Crystal; Symmetry; System; Functional; Remark; Result; expt.
CdZnS2; P3m1; -4.5% biaxial strain in the (0001) plane; GGA-PBE; -; frequency of the lowest Γ-point optical mode (negative values denote imaginary frequencies) 27.84 1/cm; -
InGa3SeS3; P3m1; -; PET-OMAD-S+D3(BJ) (machine-learned potential); -; frequency of the lowest Γ-point optical mode (negative values denote imaginary frequencies) 25.56 1/cm; -
HgSn2; Fm-3m, No. 225; -; GGA-PBE; -; frequency of the lowest Γ-point optical mode (negative values denote imaginary frequencies) 60.37 1/cm; -
WGeSi; I4mm, No. 107; at 3 gigapascals; GGA-PBEsol; -; frequency of the lowest Γ-point optical mode (negative values denote imaginary frequencies) 191.6 1/cm; -
AlNb2AsS4; P-3m1, No. 164; -; PET-OMat-S (machine-learned potential); -; frequency of the lowest Γ-point optical mode (negative values denote imaginary frequencies) 34.43 1/cm; -
Zr4CAs4; I4/mmm, No. 139; (001) biaxial strain, ε = -3.6%; GGA-PBE; -; frequency of the lowest Γ-point optical mode (negative values denote imaginary frequencies) -74.21 1/cm; -
HgZnSiS4; I-4, No. 82; -; PET-OMAD-S (machine-learned potential); -; frequency of the lowest Γ-point optical mode (negative values denote imaginary frequencies) 54.43 1/cm; -
TaW2; Fmmm, No. 69; (001) biaxial strain, ε = +1.2%; GGA-PBE; -; frequency of the lowest Γ-point optical mode (negative values denote imaginary frequencies) 118.9 1/cm; -
CdZnO2; P3m1, No. 156; (0001) biaxial strain, ε = -2%; GGA-PBEsol; -; frequency of the lowest Γ-point optical mode (negative values denote imaginary frequencies) 56.84 1/cm; -
MnZnO2; P3m1, No. 156; -; SevenNet-l3i5 (machine-learned potential); -; frequency of the lowest Γ-point optical mode (negative values denote imaginary frequencies) 78.43 1/cm; -
CdZnTe2; P3m1; +0.75% biaxial strain in the (0001) plane; GGA-PBE; -; frequency of the lowest Γ-point optical mode (negative values denote imaginary frequencies) 32.86 1/cm; -
TaAsCl; -; nanosheet, uniaxial Δa/a0 = +1.6%, with a the shortest lattice vector; GGA-PBEsol; doubtful: the cells may differ in a second way, such as a distortion that only some of them made, so their differences needn't come from the stated change; frequency of the lowest Γ-point optical mode (negative values denote imaginary frequencies) 92.93 1/cm; -
TaSi4C5; R3m, No. 160; -; GFN1-xTB (tight binding); -; frequency of the lowest Γ-point optical mode (negative values denote imaginary frequencies) 71.43 1/cm; -
cubic BaSnO3; Pm-3m; +1% uniaxial strain along [111], other dimensions held; rigid-ion Morse (force field); -; frequency of the lowest Γ-point optical mode (negative values denote imaginary frequencies) 135.0 1/cm; -
HgZnSe2; P3m1, No. 156; -; GGA-PBEsol; -; frequency of the lowest Γ-point optical mode (negative values denote imaginary frequencies) 28.42 1/cm; -
BN; -; nanosheet, uniaxially strained by +2.4% along a shortest lattice vector, transverse dimensions unchanged; Tersoff (force field); -; frequency of the lowest Γ-point optical mode (negative values denote imaginary frequencies) 888.7 1/cm; -
Nb3TaCN3; Pmm2, No. 25; -; PET-OMat-S (machine-learned potential); -; frequency of the lowest Γ-point optical mode (negative values denote imaginary frequencies) -152.2 1/cm; -
Hg2Zn2TeSe3; Fmm2; on the lattice of Cd2Zn2TeSe3; PET-OMat-S (machine-learned potential); -; frequency of the lowest Γ-point optical mode (negative values denote imaginary frequencies) 25.84 1/cm; -
TiO2; P3_121, No. 152; -; rigid-ion Morse (force field); -; frequency of the lowest Γ-point optical mode (negative values denote imaginary frequencies) 23.93 1/cm; -
CaMgHf2P4; P4/mmm, No. 123; -; GGA-PBE; -; frequency of the lowest Γ-point optical mode (negative values denote imaginary frequencies) 51.40 1/cm; -
Mg3Sb2P4; P-43m, No. 215; (001) biaxial strain, ε = +2.4%; r²SCAN; -; frequency of the lowest Γ-point optical mode (negative values denote imaginary frequencies) 63.75 1/cm; -
tetragonal gamma-LiAlO2; -; -; GGA-PBEsol; -; "frequency of the lowest Γ-point optical mode (negative values denote imaginary frequencies) 122.9 1/cm; mean high-frequency relative permittivity 2.780; mean long-wavelength refractive index 1.667; birefringence n∥ − n⊥ relative to the optic axis -0.020"; refractive index = 1.6014 (γ, single crystal, at 633 nm, along c)
In2Ga4Sb3As3; P3m1; -; PET-OMat-S (machine-learned potential); -; frequency of the lowest Γ-point optical mode (negative values denote imaginary frequencies) 27.64 1/cm; -
TiTaAg2; P4/mmm; -; EAM (force field); doubtful: it relaxed to a cell whose proportions differ from the given one's by over 8%; frequency of the lowest Γ-point optical mode (negative values denote imaginary frequencies) 68.96 1/cm; -